Q: What does r2SCAN+rVV10 give for anatase-phase TiO2 with 2 Nd substituted for Ti and 1 O atom removed in a cell of 12 formula units (lowest-energy configuration found, zero stress, space group P1) (remark: not checked against measurements; the anatase cell is partly reconstructed)?
A: The length of the shortest cell axis is 3.534 Å, the second-largest lattice parameter is 3.648 Å, the longest lattice parameter is 11.217 Å, the formula unit volume V_fu is 35.86 Å3 and the maximum displacement from an ideal lattice site is 1.39 Å.

Q: What does r2SCAN+rVV10 give for gallium- and tantalum-doped TiO2 anatase (4 Ga and 4 Ta in place of titanium in 8 formula units) (lowest-energy configuration found, relaxed to zero stress, space group P2/c) (remark: not checked against measurements)?
A: The length of the shortest cell axis is 3.817 Å, the second-largest lattice parameter is 3.817 Å, the longest lattice parameter is 9.912 Å, the formula unit volume V_fu is 36.10 Å3 and the maximum displacement from an ideal lattice site is 0.06 Å.

Task: estimate the r2SCAN+rVV10 result for brookite TiO2 with 1 Al for Ti and 1 Cl for O in 8 formula units (lowest-energy configuration found, zero stress, space group P1) (remark: not checked against measurements; the brookite cell's phonons weren't tested).
Answer: length of the shortest cell axis 5.114 Å, second-largest lattice parameter 5.547 Å, longest lattice parameter 9.257 Å, formula unit volume V_fu 32.74 Å3 and maximum displacement from an ideal lattice site 0.42 Å

Task: estimate the r2SCAN+rVV10 result for brookite TiO2 with 1 Al for Ti and 1 P for Ti in 8 formula units (lowest-energy configuration found, zero stress, space group P1) (remark: not checked against measurements; the brookite cell is partly reconstructed; the brookite cell's phonons weren't tested).
Answer: length of the shortest cell axis 5.182 Å, second-largest lattice parameter 5.305 Å, longest lattice parameter 9.061 Å, formula unit volume V_fu 31.07 Å3 and maximum displacement from an ideal lattice site 0.92 Å